Pb2MgS2Se (space group No. 156) / HSEsol / computed minimum direct band gap 1.084 eV
Cd2HgS3 (space group No. 44) / DFT (PBEsol) (remark: without LO-TO splitting) / highest Γ-point phonon frequency 290 cm-1
LiBr (space group Fm-3m), on the lattice of LiCl / GW (G₀W₀@PBE) / computed bandgap 7.9 eV [expt.: unstrained LiBr (rock salt, Fm-3m): band gap = 7.6 eV (mostly low-temperature values)]
Li3N (space group No. 191), +1% biaxial strain in the (0001) plane / MACE-MPA-0 (machine-learned potential) / strain-induced change in total energy 1.116 meV/atom / average in-plane normal stress (+ tensile, − compressive) 1.581 GPa